r2SCAN+rVV10 predicts that Hg$_{2}$STe in I$\bar{4}$2d, No. 122 has a magnetization M of 0.00 Bohr magnetons per atom. HSE06 predicts that calcium titanium oxide (Ca$_{2}$TiO$_{4}$) in Fd$\bar{3}$m, No. 227 has a magnetization M of 0.00 Bohr magnetons per atom. r2SCAN+rVV10 predicts that HgZnSiSe4 in I-4 has a magnetization M of 0.00 Bohr magnetons per atom. r2SCAN+rVV10 gives BiCK$_{3}$MgN$_{2}$ in P3m1, No. 156 a magnetization M of 0.00 Bohr magnetons per atom.